Simulation summary

crystal, symmetry, method, calculated band gap [eV]
trigonal Mg2Al2S5, P-3m1, HSE06, 2.93